DFT results

crystal, space group, functional, shear modulus [GPa], Young's modulus [GPa]
Pd8Te, I4/mmm, r2SCAN, 30, 84